Calculated properties

Task: estimate the G₀W₀@r²SCAN result for 2H-SnS2 [P-3m1] (start: r²SCAN, carriers: electrons).
Answer: smallest principal electron effective mass (G₀W₀) 0.35 m_e, G₀W₀ conduction-band effective mass in the heavy-mass direction 1.02 m_e, assured m*_DOS,e (G₀W₀) 1.73 m_e, electron complexity factor (G0W0) 7.5 and assured electron complexity factor (G0W0) 7.5